Calculations on AlB3N4 (space group Pm) (+5.4% shear strain between [100] and [010]) with DFT (LDA) yield a mean electron effective mass of 0.62 m_e.

Calculations on GeBiGaS₄ (space group I-4m2) (at 0.5 GPa) with DFT-PBEsol (remark: doubtful) yield a density of states within about 0.2 eV of the Fermi level of 0.150 states/eV per atom.

Calculations on antiperovskite Cr3GaN (space group Pm-3m) (+1% biaxial strain in the (001) plane) with DFT (LDA) yield a density of states within about 0.2 eV of the Fermi level of 1.004 states/eV per atom.

Calculations on WTeO6 (space group Pmma) with r²SCAN+rVV10 yield a calculated band gap of 0.00 eV.